First-principles data

rock salt CoO in #225 / LDA / Co spin moment: 2.15 μ_B [experiment: ordered moment 3.7 μB (rock salt, for Co)]
Ca(OH)2 in P-3m1 / GGA-PBEsol / theoretical minimum direct energy gap: 4.19 eV